Task: estimate the LAK on r2SCAN geometries result for a Zn atom (bonded to 4 O; 2.91 Å from the defect) at an O vacancy holding one H (charge +1; as H on metal; the missing O was bonded to 1 Ga and 3 Zn; nearest metals Ga at 1.8 Å, Zn at 2.1 Å, Zn at 2.3 Å, Zn at 2.8 Å and Zn at 2.9 Å) in amorphous InGaZnO4 (cooled at 270 K/ps) (remark: such values missed their lab check; a learned potential made the glass).
Answer: QCC C_Q for Zn-67 -22.2 MHz

Task: estimate the r2SCAN ΔSCF on r2SCAN+rVV10 geometries result for a surface Si atom (bonded to 3 O, and to F of the adsorbate; 0.9 Å below the adsorbate-free surface's top heavy atom) beside reacted NF3 (split into FNO (with O from the slab, with no bond to the surface) and 2 × F (on Si)) on dehydrated amorphous SiO$_2$ with strained, exposed Si sites and 1.4 free OH/nm² (coverage 0.69 per nm²) (remark: its lab check passed, but had no case like this; one small patch, and a learned potential made the glass; the surface is metastable, as it has a lower form; other products may be lower).
Answer: Si 2p3/2 core ionization energy (relative to the vacuum level of the surface with no adsorbate, calibrated using one experimental peak) 109.15 eV, Si 2p3/2 core-level shift with respect to the substrate line 0.34 eV, Si 2p3/2 core-level shift excluding final-state screening, relative to the same line of the substrate 0.03 eV and relaxation contribution to the Si 2p3/2 chemical shift with respect to the substrate peak 0.31 eV

Task: estimate the r2SCAN+rVV10 result for a single Cu adatom on a single pseudomorphic layer of Ru on Rh(111) (remark: this method missed its lab check on metal adatoms; the slab's magnetism may be an artefact; the added element's arrangement is assumed).
Answer: adatom adsorption energy, E$_{ads}$ = E(slab+atom) − E(slab) − E(atom) -3.706 eV

Task: estimate the transition-state theory on r2SCAN+rVV10 result for tris(dimethylamino)(methyl)silane adsorbed on amorphous HfO$_2$ with 6.7 OH per 100 Å² of surface (1.19 nm² cell, gas at 10 Pa) (remark: not checked against measurements; one patch of a glass that a learned potential made).
Answer: log₁₀ of the equilibrium fractional surface coverage of the undissociated molecule at 250 °C, reactions excluded -4.5

Q: What does optB88-vdW//r2SCAN+rVV10 give for H2 adsorbed on a full inhibitor layer of (diethylamino)trimethylsilane (bound by SiMe3(NEt2) + H* → SiC3H9* + C4H11N; 2.7 per nm²) on amorphous Al$_2$O$_3$ with 7.2 OH per 100 Å² of surface (1.11 nm² cell) (remark: r2SCAN+rVV10 missed its lab check on layers' densities and losses; one patch of a glass that a learned potential made; the slab has a lower form)?
A: The ΔE$_{ads}$ for the molecularly adsorbed state (negative = stable) is -0.08 eV.

Task: estimate the harmonic transition-state theory on RPBE//rev-vdW-DF2 result for Br atom transfer from adsorbed SiH$_2$Br$_2$ to the Si-terminated Mo$_3$Si(110) surface, leaving SiH$_2$Br* (remark: it probably has a faster way to split).
Answer: lg(k$_{fwd}$/s⁻¹) at 200 °C 9.9, lg(k$_{fwd}$/s⁻¹) at 300 °C 10.3, lg(k$_{fwd}$/s⁻¹) at 400 °C 10.7, common logarithm of the rate constant of the back reaction in s⁻¹ per site, at 300 °C and unit coverages 9.7 and base-10 logarithm of the reactive sticking coefficient at 300 °C -0.2

Task: estimate the DD-RSH-CAM result for Ir incorporated on the Ti sublattice in anatase (titania) (remark: this charge state isn't settled).
Answer: shortest Ir–O separation, defect charge +4 1.76 angstrom, off-centre displacement of the Ir atom at charge +4 0.10 angstrom, shortest Ir–O separation, defect charge +3 1.87 angstrom, off-centre displacement of the Ir atom at charge +3 0.08 angstrom, shortest Ir–O separation, defect charge +2 1.89 angstrom and off-centre displacement of the Ir atom at charge +2 0.01 angstrom

Task: estimate the PBE0-D3(BJ)//ωB97X-D3(BJ) result for the reaction W(C$_6$H$_6$)$_2$(g) + e⁻ → W(C$_6$H$_6$)⁻(g) + C$_6$H$_6$(g) (remark: not checked against measurements; a ground state's spin is unsure).
Answer: E$_{th}$ (thermochemical, 0 K) 3.25 eV